HSE12s predicts that the CoWGe(10-10) surface (space group No. 189) (10.4-Å-thick slab) (remark: doubtful: the cells may differ in a second way, such as a distortion that only some of them made, so their differences needn't come from the stated change) has an average DOS within approximately ±0.2 eV of the Fermi level of 0.338 states/eV per atom, a spin polarization P close to the Fermi level of 8.23 % and a maximum atom-resolved spin moment of 2.008 Bohr magnetons. HSE06 predicts that substitutional chlorine on the iodine site (Cl_{I}) (site 2 of 2) in SnInI3 (space group No. 63) (1-in-18 replacement) has an energy of substitution of -0.51 eV.